Computed values

rVV10 predicts that ZrTiV2S8 (space group C2/m, monoclinic) (remark: doubtful: the cell and its end members may not have kept one structure) has a mixing enthalpy with respect to P2/m TiVS4 and P2/m ZrVS4 of 7.107 meV/atom.